DFT results

crystal  space group  case  functional  remark  result
amorphous Si3N4, surface groups: 4.3 NH2/nm² + 4.3 NH/nm²  -  tetrakis(dimethylamido)hafnium adsorbed on a full inhibitor layer of methanesulfonic acid (bound by MeSO3H + NH2* → CH3SO3* + NH3; 3.4 per nm²), 1.16 nm² surface unit cell  ωB97M-V//r2SCAN+rVV10  not checked against measurements; one patch of a glass that a learned potential made; the slab has a lower form  adsorption energy of the intact molecule, negative when bound -0.95 eV
Rh(C2H4)2* dissociation into Rh(C2H4)* and C2H4* on the Al/Rh-terminated RhAl(110) surface  -  -  r2SCAN+rVV10//rev-vdW-DF2  the same calculation in rev-vdW-DF2 missed its lab check  Ea from the adsorbed reactant 1.13 eV
4H-SiC  -  B-O pair (B_{C}–O_{i}), 4H polytype, charge +2, spin 1/2, on the quasi-cubic site of C, about Cs symmetry, nucleus: O with 1 B at 1.32 Å and 2 Si at 1.80 to 1.83 Å, part of the defect, 1.32 Å from the atom with the most spin  HSE  -  spin-up minus spin-down p occupation in the atom's PAW sphere 0.103 electrons
an isolated pair of neutral Au and Hg atoms  -  lowest electronic state found, head-on collision, by centre-of-mass energy  scalar-relativistic r2SCAN  not checked against measurements  minimum internuclear distance at a collision energy of 1 eV 2.148 Å; minimum internuclear distance at a collision energy of 3 eV 2.023 Å; minimum internuclear distance at a collision energy of 10 eV 1.819 Å; minimum internuclear distance at a collision energy of 30 eV 1.590 Å; minimum internuclear distance at a collision energy of 100 eV 1.310 Å; minimum internuclear distance at a collision energy of 300 eV 1.053 Å
isolated neutral Sc–Lu atom pair  -  lowest-lying state found, taken as positive with the positive pole at Lu  scalar-relativistic r2SCAN  -  dipole moment μ at an interatomic distance of 1.3 Å -0.53 D; dipole moment μ at an interatomic distance of 1.4 Å -0.59 D; dipole moment μ at an interatomic distance of 1.5 Å -0.61 D; dipole moment μ at an interatomic distance of 1.6 Å -0.66 D; dipole moment μ at an interatomic distance of 1.8 Å -2.80 D; dipole moment μ at an interatomic distance of 2 Å -2.78 D
Ta  Im-3m  random distribution of interstitial boron, 12.0 for every 100 atomic sites of the perfect crystal  GGA-PBEsol  -  g(EF), electronic density of states per atom at the Fermi level 0.97 states/(eV atom)
SiO2 on strained Si0.75Ge0.25(110) lattice-matched in plane to Si  -  Si atom (bonded to 3 O at 1.62 to 1.63 Å and 1 Si at 2.55 Å; 1.3 Å from the defect's centre; 5.3 Å into the amorphous SiO2 from the interface) at an O vacancy (charge 0; 5.5 Å into the amorphous SiO2 from the interface) in a stack  r2SCAN ΔSCF on HSE06 geometries  atoms' shifts narrowly missed their lab check; one small model of the interface; the frozen core made Si's shifts 12% too large in test molecules; includes this model's interface dipole  ΔEB(Si 2p) with respect to the mean EB inside the Si0.75Ge0.25 without the defect 3.57 eV
H2O* on Si-terminated C54-TiSi2(111)  -  -  detailed balance with unit sticking on r2SCAN+rVV10//rev-vdW-DF2  the same calculation in rev-vdW-DF2 missed its lab check on binding energies  log10 k_des (s⁻¹) at 200 °C 11.4; log10 k_des (s⁻¹) at 300 °C 12.0; log10 k_des (s⁻¹) at 400 °C 12.4